Computed values

PBE+D3(BJ) gives LaLuAl2O6 (space group P-3m1) a hole effective mass (harmonic mean over directions) of 1.964 mₑ.
PBEsol+U gives HfTi3O8 (hafnium titanium oxide) (space group C222) (remark: doubtful) a hole effective mass (harmonic mean over directions) of 2.546 mₑ.
r2SCAN meta-GGA gives Na3LiAl4O8 (sodium lithium aluminum oxide) (space group C2) (at the lattice parameters of LiCu3Al4O8) a hole effective mass (harmonic mean over directions) of 2.441 mₑ.
DFT (PBEsol) predicts that Lu4S5O (space group Cm) has a hole effective mass (harmonic mean over directions) of 0.459 mₑ.
DFT-LDA gives a 2D sheet of Bi2S3 (bismuth sulfide) (in-plane εxx = εyy = +1%) a hole effective mass (harmonic mean over directions) of 0.871 mₑ, a strain energy per atom of 1.272 meV atom⁻¹ and an average in-plane stress (tensile positive) of 0.947 N/m.
WC gives Cd7SeSTe5 (space group Cm) (at the lattice parameters of Hg7SeSTe5) a hole effective mass (harmonic mean over directions) of 0.147 mₑ.
DFT (PBE) gives NaLiNb2O6 (sodium lithium niobium oxide) (space group R3) (P = 12 GPa) (remark: doubtful) a hole effective mass (harmonic mean over directions) of 2.507 mₑ.
DFT-LDA gives HPbOCl (space group Pnma) (+6.75% shear, axes [001] and [010]) a hole effective mass (harmonic mean over directions) of 1.283 mₑ, a strain energy per atom of 1.853 meV atom⁻¹ and a shearing stress (τ) of 0.600 GPa.
DFT (PBEsol) predicts that zinc-blende BN has a hole effective mass (harmonic mean over directions) of 0.518 mₑ.
rSCAN gives InGaS2 (indium gallium sulfide) (space group P-6m2) a hole effective mass (harmonic mean over directions) of 0.416 mₑ.
rev-vdW-DF2 predicts that SiWO5 (space group Pm) (+1.5% equibiaxial strain in (001)) (remark: doubtful) has a hole effective mass (harmonic mean over directions) of 3.563 mₑ.
revPBE gives a 2D sheet of MoSeTe (uniaxial strain εyy = +0.75%, y in-plane and ⊥ shortest lattice vector) a hole effective mass (harmonic mean over directions) of 0.796 mₑ, a strain energy per atom of 0.431 meV atom⁻¹ and a σ2D (uniaxial, tensile positive) of 0.638 N/m.